As measured, unstrained B2 Nb3 (P4/mbm) has a density of 7.906 g/cm³ (X-ray density). As measured, unstrained B2 Nb3 (tetragonal, P4/mbm) has a = 6.185, c = 3.28 Å. DFT (r2SCAN) predicts that B2 Nb3 [P4/mbm] (+2.4% biaxial strain in the (001) plane) has an a of 6.355 Å, a cell parameter along the c axis of 3.250 Å, a ρ_calc of 7.600 g/cc, a mean nearest-neighbour distance of 2.262 Å, a shortest Nb–neighbor distance in the first coordination shell of 2.470 Å and a longest center-to-vertex distance in the Nb coordination polyhedron of 2.846 Å.